First-principles data

## YTiO3F (C2/m, No. 12), electron transport
r2SCAN with spin–orbit coupling results
remark: The electrons are so heavy that they may hop rather than move in bands, which the calculation assumes
Seebeck coefficient at 600 K (doping 1e+18 per cm³): -779 μV/K
Seebeck coefficient at 600 K (doping 1e+19 per cm³): -580 μV/K
Seebeck coefficient at 600 K (doping 1e+20 per cm³): -381 μV/K
Seebeck coefficient at 600 K (doping 1e+21 per cm³): -177 μV/K

## Y2Si3O3N4 (P-421m, No. 113), electron transport
r2SCAN with spin–orbit coupling results
Seebeck coefficient at 600 K (doping 1e+18 per cm³): -542 μV/K
Seebeck coefficient at 600 K (doping 1e+19 per cm³): -345 μV/K
Seebeck coefficient at 600 K (doping 1e+20 per cm³): -163 μV/K
Seebeck coefficient at 600 K (doping 1e+21 per cm³): -50 μV/K